DFT results

## rhombohedral SnNi₂PtSc₄ (space group R3̄m)
HSE results
remark: without LO-TO splitting
ω_max(Γ): 254 1/cm

## orthorhombic SnAg₅Ca₅Li (space group Imm2)
MACE-MPA-0 (machine-learned potential) results
remark: without LO-TO splitting
ω_max(Γ): 239 1/cm

## monoclinic Bi₄STe₅ (space group Cm)
GFN1-xTB (tight binding) results
remark: without LO-TO splitting
ω_max(Γ): 244 1/cm

## triclinic C₁₃H₁₂N₂O₂ (space group P1̄), at 2 GPa
rVV10 results
remark: without LO-TO splitting
ω_max(Γ): 3146 1/cm

## rhombohedral AuBa₂O₂Br (space group R3̄m)
GGA-PBEsol results
remark: without LO-TO splitting
ω_max(Γ): 584 1/cm

## monoclinic Ni₄Pd₄Fe (space group C2/m)
EAM (force field) results
remark: without LO-TO splitting
ω_max(Γ): 245 1/cm

## tetragonal VHfSb (space group I4/mmm)
HSE results
remark: without LO-TO splitting
ω_max(Γ): 307 1/cm

## trigonal Pt₇Au₂ (space group P3̄1m)
GGA-PBEsol results
remark: without LO-TO splitting
ω_max(Γ): 165 1/cm

## triclinic C₂₀H₁₀N₂ (space group P1̄), at 1.5 GPa
rVV10 results
remark: without LO-TO splitting
ω_max(Γ): 3156 1/cm

## CsTlSe (space group P4/nmm)
GGA-PBEsol results
remark: without LO-TO splitting
ω_max(Γ): 109 1/cm

## orthorhombic Pd₃MgNb₆ (space group Amm2)
GGA-PBEsol results
remark: without LO-TO splitting
ω_max(Γ): 316 1/cm

## tetragonal CdSr₄S₅ (space group I4/m)
PET-MAD-S 1.6 (machine-learned potential) results
remark: without LO-TO splitting
ω_max(Γ): 254 1/cm